First-principles data

WMoGe4 [C2/m] by r2SCAN-L → density of states within about 0.2 eV of the Fermi energy 0.219 states/eV per atom
orthorhombic Rb₂TaNbS₆ [Imm2, orthorhombic] by TM (remark: doubtful: the cells may differ in a second way, such as a distortion that only some of them made, so their differences needn't come from the stated change) → average volume per atom 26.3 Å³ per atom
monoclinic Zn₃CdSSeTe₂ [Cm, monoclinic] by vdW-DF2 → ΔH_f -0.62 eV atom⁻¹
tetragonal NiGe [P4/nmm, tetragonal] by r2SCAN → density of states within about 0.2 eV of the Fermi energy 0.300 states/eV per atom, ⟨v_F⟩ 6.038 10⁵ m/s